DFT results

HSE predicts that a Ga atom (bonded to 3 N at 1.86 to 1.87 Å; 2.4 Å from the defect's centre; 5.8 Å into the GaN from the interface at the Ga face (0001) of GaN) at an N vacancy (charge +3; 6.0 Å into the GaN from the interface at the N face (000-1) of GaN) in a stack of GaN/Si3N4 heterostructure formed on the polar surfaces of GaN (remark: one small model of the interface) has a ground-state Ga partial charge from intrinsic atomic orbitals of 0.88 e.